Computed values

## V$_2$PdN in P6$_3$/mmc, (10-12) facet
r2SCAN results
work function: 3.88 eV

## antifluorite Mg$_2$Si
r2SCAN results
bulk modulus: 58 GPa
measured: bulk modulus 55 GPa (Voigt average from measured stiffnesses)